Simulation summary

Task: estimate the r2SCAN meta-GGA result for La2Al2O [Fd-3m].
Answer: rigidity modulus 43 GPa and Young's modulus 110 GPa

Task: estimate the r2SCAN+rVV10 result for K4Ag(CN2)2Br [Immm].
Answer: formation energy per atom -0.58 eV per atom

Task: estimate the r2SCAN meta-GGA result for ScTiN2 [P63/mmc].
Answer: bulk modulus B 244 GPa

Task: estimate the r2SCAN meta-GGA result for Zn3AlAsS3 [Pmn2_1].
Answer: V/N 20.4 Å^3/atom

Q: What does r2SCAN meta-GGA give for Pd3Pt5Au4 [Pmmm]?
A: The mass density is 18.14 g cm⁻³, the decomposition energy ΔEd (compound minus competing phases) is 22 meV/atom, the atomisation energy per atom is 4.55 eV per atom and the N(EF) is 1.03 per eV per atom.

Task: estimate the HSE06 hybrid DFT result for SrIr4In2Ge4 [I-42m].
Answer: V/N 19.1 Å^3/atom

Q: What does r2SCAN+rVV10 give for K2PdTe2 [Immm]?
A: The V/N is 32.0 Å^3/atom.

Q: What does r2SCANh give for Ga15ReN16 [I-43m]?
A: The V/N is 11.4 Å^3/atom.